LAK ΔSCF on r2SCAN geometries gives an O atom (neighbours In at 2.08 Å (which has 4 O), In at 2.10 Å (5 O), In at 2.23 Å (5 O), In at 2.56 Å (6 O)) in low-density non-crystalline InGaZnO4 (mass density 4.75 g/cm³) (quenched structure 1, no defects) (remark: not checked against measurements; a learned potential made the glass) a ΔEB(O 1s) with respect to the pristine-film O average of -0.06 eV.

r2SCAN ΔSCF on r2SCAN+rVV10 geometries predicts that an O atom (in CHNO; bonded to C; accepting 2 H bonds from O) of reacted HNCO (turned into CH2NO2 (with OH from the slab, on Si)) on α-cristobalite SiO2 (101) with silanol number αOH = 4.9 nm⁻² (single silanols) (surface coverage 0.61 nm⁻²) (remark: not checked against measurements; other products may be lower) has an O 1s core-electron binding energy shift (ΔCEBE) relative to O bound to C in an isolated HNCO molecule of -2.47 eV, an initial-state contribution to the O 1s core-level shift relative to O bonded to C in gas-phase HNCO of -1.03 eV and a final-state relaxation contribution to the O 1s chemical shift from oxygen bonded to carbon in the free HNCO molecule of -1.44 eV.

r2SCAN ΔSCF predicts that B on C's site next to O on C's site in 4H-SiC in P63mc (4H polytype, charge +1, on the C site with 4 Si at 1.89 Å and the C site with 4 Si at 1.88 to 1.90 Å, atom: O with 4 Si at 1.89 to 2.33 Å, part of the defect) (remark: such values missed their lab check) has an O 1s BE shift referenced to the oxygen-on-carbon defect with charge +2 of -0.60 eV, an initial-state contribution to the O 1s core-level shift relative to substitutional O on the C site in charge state +2 of -0.73 eV and a core-hole screening contribution to the O 1s binding-energy shift with respect to substitutional O_C with charge +2 of 0.13 eV.

PBEsol ΔSCF on r2SCAN geometries predicts that a vacancy of Hf next to a vacancy of O in monoclinic HfO2 in P21/c (charge -2, on the O site with 3 Hf at 2.04 to 2.14 Å, atom: O with 2 Hf at 1.93 to 2.00 Å, 2.1 Å from the defect) (remark: such values missed their lab check) has an oxygen 1s core-electron binding energy minus its value at the same site in the defect-free lattice of -1.42 eV and an O 1s binding energy minus its site-averaged value in the defect-free lattice of -1.66 eV.

HSE06 ΔSCF gives an O atom (bonded to 3 Si at 1.75 to 1.83 Å; 4.5 Å from the defect's centre; 3.3 Å into the amorphous SiO2 from the interface at the Si face (0001) of 4H-SiC) at an O vacancy (charge +2; 5.4 Å into the amorphous SiO2 from the interface at the Si face (0001) of 4H-SiC) in a stack of nitrided SiO2/4H-SiC (polar faces) (remark: atoms' shifts narrowly missed their lab check; one small model of the interface; atoms move off their sites) an O 1s BE shift vs. the same atom without the defect of 2.98 eV.

PBEsol ΔSCF on r2SCAN geometries gives a vacancy of Ge in α-quartz GeO2 in P3121 (charge 0, atom: O with 2 Ge at 1.72 to 1.73 Å, 2.5 Å from the defect) (remark: such values missed their lab check) a binding-energy shift of the O 1s photoemission peak from its position in the defect-free material of -0.28 eV.

HSE06 ΔSCF on r2SCAN geometries predicts that a vacancy of Hf next to interstitial H in HfZrO4 in Pc (polar orthorhombic phase, Hf and Zr in alternate (001) planes, charge -3, atom: O with 2 Zr at 2.04 to 2.16 Å and 1 Hf at 2.07 Å, 2.4 Å from the defect) (remark: such values missed their lab check) has an oxygen 1s core-electron binding energy minus its value at the same site in the defect-free lattice of -1.21 eV and an O 1s binding energy minus its site-averaged value in the defect-free lattice of -0.97 eV.

r2SCAN ΔSCF gives an O atom (of a hydroxyl; neighbours Zn at 1.94 Å (which has 4 O), Zn at 1.97 Å (4 O), Zn at 2.09 Å (4 O); H at 1.015 Å; 1.02 Å from the defect) at interstitial H (charge +1; as a hydroxyl; nearest metals Zn at 2.4 Å, Zn at 2.5 Å, Zn at 2.5 Å, Zn at 2.5 Å and In at 2.6 Å) in amorphous In-Zn-O with In:Zn = 1:3 (remark: a learned potential made the glass; without the cell's charged background, about 0.2 eV higher per unit of positive charge) a ΔEB(O 1s) with respect to the pristine-film O average of 1.63 eV.

PBEsol ΔSCF on r2SCAN geometries predicts that O at an interstitial site neighboring O at an interstitial site in beta-trisilicon tetranitride in P63/m, no. 176 (charge 0, on the N site with 3 Si at 1.73 to 1.74 Å, atom: O with 2 Si at 1.61 to 1.71 Å, part of the defect) (remark: such values missed their lab check) has an O 1s BE shift referenced to the oxygen-on-nitrogen defect with charge +1 of -2.99 eV.

LAK ΔSCF on r2SCAN geometries gives an O atom (neighbours Zn at 2.11 Å (which has 4 O), In at 2.12 Å (5 O), Zn at 2.20 Å (5 O), In at 2.32 Å (5 O); 2.54 Å from the defect) at an O vacancy (charge +2; the missing O was bonded to 3 In; nearest metals In at 2.3 Å, In at 2.6 Å, In at 2.6 Å, Zn at 2.9 Å and In at 2.9 Å) in a-InGaZnO (In:Ga:Zn = 5:1:3) (remark: not checked against measurements; a learned potential made the glass; without the cell's charged background, about 0.2 eV higher per unit of positive charge) a ΔEB(O 1s) with respect to the pristine-film O average of 0.02 eV.

HSE06 ΔSCF on r2SCAN geometries predicts that an O atom (neighbours Ga at 1.85 Å (which has 4 O), Zn at 1.92 Å (4 O), Zn at 2.15 Å (4 O), Zn at 2.19 Å (4 O); 3.6 Å from the defect) at an O vacancy holding one H (charge -1; as H on metal; the missing O was bonded to 1 In, 1 Ga and 1 Zn; nearest metals Ga at 1.8 Å, Zn at 2.0 Å, In at 2.5 Å, Zn at 3.0 Å and Zn at 3.3 Å) in a-InGaZnO (In:Ga:Zn = 2:1:2) (remark: not checked against measurements; a learned potential made the glass; it may ionize in a larger cell; metals trap two of the electrons, and in HSE06 such forms are almost never as stable as charge +1; includes a lasting rearrangement of the glass; without the cell's charged background, about 0.2 eV higher per unit of positive charge) has a ΔEB(O 1s) with respect to the pristine-film O average of 0.64 eV.

LAK ΔSCF on r2SCAN geometries predicts that an O atom (of a hydroxyl; neighbours Ga at 1.92 Å (which has 5 O), Ga at 1.99 Å (6 O); H at 0.972 Å; 0.97 Å from the defect) at interstitial H (charge -1; as a hydroxyl; nearest metals Ga at 2.3 Å, Ga at 2.5 Å, Ga at 2.6 Å, Ga at 2.9 Å and Ga at 3.2 Å) in Ga2O3 in the amorphous phase (remark: a learned potential made the glass; metals trap two of the electrons, and in HSE06 such forms are almost never as stable as charge +1; includes a lasting rearrangement of the glass; without the cell's charged background, about 0.2 eV higher per unit of positive charge) has a ΔEB(O 1s) with respect to the pristine-film O average of 1.10 eV.